Computed values

C54 TiSi₂, compare: structure by BEEF-vdW against the same structure -> BEEF-vdW energy relative to the lower-energy structure reported in its trial 8 meV atom⁻¹